DFT results

Within r2SCAN+rVV10, an F atom (in F3S, which has no bond to the surface; bonded to S; F-S 1.58 Å; one of 2 alike) of reacted SF6 (split into F3S (with no bond to the surface), 2 × F (on In) and F (on P)) on bare (110) face of InP (adsorbed at a surface density of 0.68 × 10¹⁴ per cm²) (remark: other products may be lower) is found to have a perpendicular height above the outermost heavy atom of the adsorbate-free substrate of 3.6 Å.
Within r2SCAN+rVV10, an F atom (in F5W; bonded to W; F-W 1.83 Å; one of 2 alike) of the adsorbed product of the step WF6 → WF5* + F* on adsorbate-free Ir(111) (adsorbed at a surface density of 0.98 × 10¹⁴ per cm²) (remark: the product may have lower forms) is found to have a perpendicular height above the outermost heavy atom of the adsorbate-free substrate of 3.1 Å.
An F atom (bonded to C; F-C 1.32 Å; one of 2 alike) of intact adsorbed hexafluoroacetylacetone (enol) on bare (100) face of MgO (adsorbed at a surface density of 0.71 × 10¹⁴ per cm²) was studied in r2SCAN+rVV10 (remark: at best metastable, as a reacted form is lower; a bond of the surface opens), where its perpendicular height above the outermost heavy atom of the adsorbate-free substrate equals 4.0 Å.
A Cl atom (in Cl3Hf; bonded to Hf; Cl-Hf 2.33 Å; one of 2 alike) of the adsorbed product of the step HfCl4 → HfCl3* + Cl* on bare InAs(110) (coverage 0.64 per nm²) was studied in r2SCAN+rVV10 (remark: the product may have lower forms), where its perpendicular height above the outermost heavy atom of the adsorbate-free substrate equals 1.6 Å.
An F atom (bonded to W; F-W 1.85 Å) of intact adsorbed WF6 on bare monoclinic ZrO2(-111) (coverage 0.75 per nm²) was studied in r2SCAN+rVV10 (remark: at best metastable, as a reacted form is lower), where its perpendicular height above the outermost heavy atom of the adsorbate-free substrate equals 3.0 Å.
An F atom (in F5W; bonded to W; F-W 1.88 Å) of the adsorbed product of the step S-H* + WF6 → S-WF5* + HF on zinc-blende ZnS(110) at 1 ML H₂S (one per top Zn), a third of it split into SH and H (adsorbed at a surface density of 0.82 × 10¹⁴ per cm²) was studied in r2SCAN+rVV10 (remark: the surface is metastable, as it has a lower form; the product may have lower forms), where its perpendicular height above the outermost heavy atom of the adsorbate-free substrate equals 3.2 Å.
Within r2SCAN+rVV10, an O atom (in C10H14IrO4; bonded to C and Ir; O-C 1.28 Å, O-Ir 2.04 Å) of the adsorbed product of the step O-H* + Ir(acac)3 → O-Ir(acac)2* + Hacac on hydroxylated α-Al2O3(0001), with 15.3 bridging OH per nm² (coverage 0.73 per nm²) (remark: the product may have lower forms) is found to have a perpendicular height above the outermost heavy atom of the adsorbate-free substrate of 2.5 Å.
A Cl atom (bonded to Ta; Cl-Ta 2.31 Å; one of 3 alike) of intact adsorbed TaCl5 on bare Si0.5Ge0.5(100), with buckled dimers (p(2×2)) (coverage 0.82 per nm²) was studied in r2SCAN+rVV10 (remark: one random arrangement of the alloy; partly dissociated, with a bond stretched by over 18%), where its perpendicular height above the outermost heavy atom of the adsorbate-free substrate equals 2.1 Å.
Within r2SCAN+rVV10, a Cl atom (in Cl5Si2; bonded to Si; Cl-Si 2.08 Å) of reacted Si2Cl6 (split into Cl5Si2 (on Cu) and Cl (on Cu)) on bare Cu(100) (coverage 0.99 per nm²) (remark: other products may be lower) is found to have a perpendicular height above the outermost heavy atom of the adsorbate-free substrate of 2.6 Å.
A C atom (bonded to 2 H and 2 C; one of 2 alike) of intact adsorbed (benzene)(1,3-cyclohexadiene)ruthenium on Ru(0001) with a quarter monolayer of atomic oxygen adsorbed at hcp hollows in a (2×2) arrangement (adsorbed at a surface density of 0.99 × 10¹⁴ per cm²) was studied in r2SCAN+rVV10 (remark: partly dissociated, with a bond stretched by over 18%; at best metastable, as a reacted form is lower), where its perpendicular height above the outermost heavy atom of the adsorbate-free substrate equals 3.8 Å.
Within r2SCAN+rVV10, an O atom (bonded to C; O-C 1.15 Å; one of 2 alike) of intact adsorbed Mo(CO)6 on clean C54 TiSi₂(001) surface (adsorbed at a surface density of 0.64 × 10¹⁴ per cm²) (remark: the thin slab distorts; the surface is metastable, as it has a lower form; at best metastable, as a reacted form is lower) is found to have a perpendicular height above the outermost heavy atom of the adsorbate-free substrate of 4.3 Å.
Within r2SCAN+rVV10, a Hf atom (in C6H18HfN3; bonded to 2 N and 2 H, and to 2 Ge of the surface) of the adsorbed product of the step Hf(NMe2)3* → Hf(NMe2)2* + NMe2* (earlier: Hf(NMe2)4 dissociates at its bond to NMe2) on bare Ge(100) slab with p(2×2) dimer buckling (adsorbed at a surface density of 0.78 × 10¹⁴ per cm²) (remark: the product may have lower forms) is found to have a perpendicular height above the outermost heavy atom of the adsorbate-free substrate of 0.8 Å.
Within r2SCAN+rVV10, a C atom (bonded to O and 3 C; C-O 1.42 Å, C-C 1.53 Å) of intact adsorbed Hf(OtBu)4 on adsorbate-free Mo(110) (adsorbed at a surface density of 0.65 × 10¹⁴ per cm²) is found to have a perpendicular height above the outermost heavy atom of the adsorbate-free substrate of 4.4 Å.